{"formula": "Zr2NbC3", "sg": "P-3m1", "xc": "PBEsol, Reuss's bound at 300 K", "Reuss-averaged bulk modulus at 300 K (PBEsol) [GPa]": 255.8}
{"formula": "laurionite-type lead bromide hydroxide", "xc": "r2SCAN", "volume [A^3/atom]": 19.3}
{"formula": "Y₃PS₃", "sg": "I4₁32", "xc": "r2SCAN", "magnetic moment [Bohr magnetons per atom]": 0.00}
{"formula": "NaZn₃GaO₅", "sg": "P1", "xc": "r2SCAN", "maximum eigenvalue of the hole effective-mass tensor [m₀]": 3.91, "VB1–VB2 splitting at the VBM [eV]": 0.03, "smallest splitting between the lowest and next conduction bands near the conduction band minimum [eV]": 5.00, "minimum splitting between the top two valence bands near the VBM [eV]": 0.01}